First-principles data

the gas-phase reaction Co(CO)2(NO)(CNMe) → Co(CO)2(NO) + CNMe, CNMe: methyl isocyanide by ωB97M(2)//PBE0-D3(BJ) (remark: this method missed its lab check; the functionals disagree widely; far from the other functionals) → bond-breaking enthalpy at 298 K 262.1 kJ/mol
otherwise clean Si(001)-(2×1) with rebonded SB step edges, reaction CH3* + H* → CH4(g) (recombinative desorption) at the two atoms of the upper terrace's last dimer (Ge-CH3 and Ge-H), 4.73 nm² supercell by transition-state theory on r²SCAN+rVV10 (remark: this method missed its lab check on barriers; a higher saddle may lie on the way; other bonds change too; the steps were kept buckled, though a level form with spins is lower in some methods; the surface rearranged as it relaxed) → common logarithm of the reaction rate constant over the barrier (s⁻¹) at T = 400 °C -2.5, common logarithm of the reaction rate constant over the barrier (s⁻¹) at T = 600 °C 1.2, common logarithm of the reaction rate constant over the barrier (s⁻¹) at T = 800 °C 3.5, common logarithm of the reaction rate constant over the barrier (s⁻¹) at T = 1000 °C 5.1
SnNb3S6 in P63/mcm, r2SCAN structure by HSE → ρλ along the a axis at constant λ 25.8 ×10⁻¹⁶ Ω m², product of bulk resistivity and electron mean free path for current along c, with constant mean free path 773 ×10⁻¹⁶ Ω m², resistivity scaling figure of merit ρλ (constant-λ approximation, from orientation-averaged σ) 38.0 ×10⁻¹⁶ Ω m²
decomposition of surface-bound CH2C to surface-bound CHC and hydrogen adatom on W(110) by RPBE//rev-vdW-DF2 → forward activation barrier from the adsorbed reactant 0.21 eV
bare Cu(111) slab, reaction [C2F3O2]* + HfCp(NMe2)3 → NMe2* + [C2F3O2]Hf(C5H5)(NMe2)2* (HfCp(NMe2)3 = (cyclopentadienyl)tris(dimethylamido)hafnium) at a full inhibitor layer of CF3COOH (bound by CF3COOH → C2O2F3* + ½ H2; 6.1 per nm²), less one molecule per cell,, surface cell area 1.48 nm² by optB88-vdW//r²SCAN+rVV10 (remark: not checked against measurements; from a constrained structure, not a true saddle; the adsorbed precursor is ionized, so this holds only at about one per cell) → ΔE‡ (from the adsorbed state) 1.81 eV
HF + SiH(OH)(NH2)(SiH3) → SiF(OH)(NH2)(SiH3) + H2 (in water), un-ionized molecules at 1 M in pure water, without explicit solvation by ωB97M-V/C-PCM//B3LYP-D4 (remark: checked against only a few measurements) → ΔG at 25 °C -130.3 kJ/mol
non-crystalline In-Zn oxide of metal composition In:Zn = 1:1, In atom (neighbours O at 2.08, 2.12, 2.23 and 2.41 Å; nearest metal Zn at 2.94 Å; 1.69 Å from the defect) with the most spin in its sphere at an O vacancy (charge +1; the missing O was bonded to 1 In and 3 Zn; nearest metals In at 1.7 Å, Zn at 2.2 Å, Zn at 2.4 Å, Zn at 2.9 Å and Zn at 3.3 Å) by r²SCAN (remark: a learned potential made the glass; it may ionize in a larger cell; this form is never the stable one in HSE06) → s contribution to the local spin moment in the PAW sphere 0.114 electrons, p spin population ρp inside the atom's PAW sphere 0.072 electrons, on-site d spin population (PAW sphere) 0.003 electrons
wurtzite GaN with Y on 33.3% of the cation sites, (0001) film at +3% biaxial strain, one quasi-random Ga32Y16N48 cell by r²SCAN (remark: not checked against measurements) → a-axis lattice parameter 3.507 Å, c lattice parameter 5.152 Å
near-interface O vacancy in HfO2/Si(001), 3.8 Å into the amorphous HfO2 from interface 1, the upper (001) face of Si against HfO2, at a site bonded to 4 Hf, Fermi level at the VBM of Si, against O2 molecules by r²SCAN (remark: one site in one model; not converged with the cell's size; a lower structure may be missing; not checked against measurements) → formation energy for a defect charge of +2 2.95 eV
Mn at the Σ5 (001) twist grain boundary in fcc Rh, substituting for Rh, 2.77 solute atoms per nm² by LDA + Landauer transport (remark: the same calculation in r2SCAN missed its lab check on pure metals' clean boundaries; what a magnetic solute adds depends strongly on the functional; may not be converged) → ΔRA relative to the clean boundary 0.080 fΩ m², resistance-area product 0.500 fΩ m², average probability of electron reflection 54.2 %, Landauer–Büttiker conductance per unit area 1.084 ×10¹⁵ S/m²
amorphous In-Ga-Zn oxide (In:Ga:Zn = 1:1:2), O atom (neighbours Ga at 1.83 Å (which has 3 O), Ga at 1.84 Å (4 O), Zn at 2.05 Å (4 O); 3.64 Å from the defect) at an O vacancy (charge +1; the missing O was bonded to 1 In, 1 Ga and 2 Zn; nearest metals Zn at 2.2 Å, Ga at 2.3 Å, In at 2.5 Å, Zn at 2.7 Å and Zn at 2.9 Å) by LAK on r²SCAN geometries (remark: not checked against measurements; a learned potential made the glass; this form is never the stable one in HSE06) → one-third of the trace of the ¹⁷O hyperfine tensor -65.2 MHz, principal ¹⁷O hyperfine coupling constant of smallest magnitude -49.5 MHz, intermediate-magnitude principal value of the ¹⁷O hyperfine tensor -49.7 MHz, principal ¹⁷O HFCC (largest in magnitude) -96.4 MHz
elementary step Ti(C2H5)Cl3* + * → TiCl3* + C2H5* on Al-terminated Al3Ti(110) by rev-vdW-DF2 (remark: this method missed its lab check) → forward activation barrier from the adsorbed reactant 0.67 eV
ZrIrSn in P-62c, r2SCAN structure by HSE → average carrier speed at the Fermi level 2.80 ×10⁵ m/s
Al in Fm-3m, cubic, cleavage fracture along a (111) sheet of H_i defects, 1.61 H atoms/nm² (1 per 9 primitive surface cells), charge-neutral supercell, cleaved between atomic layers 2.30 Å apart by r²SCAN → unrelaxed cleavage energy at full separation 1.746 J/m2
monolayer WSe2 capped with one layer of H-WSTe (inner Te, central W, outer S) in the AbA CbC arrangement, stacking sequence read from the bottom up, capital letters denote anions, lattice-matched by strain by rev-vdW-DF2 (remark: not checked against measurements; sensitive to the choice of valence shells) → ΔE relative to AbA BaB stacking 41.34 meV per unit cell, spacing of the atomic planes bounding the van der Waals gap 3.542 Å
(0001)-oriented β-Si3N4 surface exposing 6.0 Si-H sites/nm² and 6.0 NH sites/nm², (dimethylamino)trimethylsilane adsorbed, surface cell area 1.50 nm² by optB88-vdW//r²SCAN+rVV10 (remark: not checked against measurements) → adsorption energy for molecular (undissociated) adsorption, negative if favourable -0.72 eV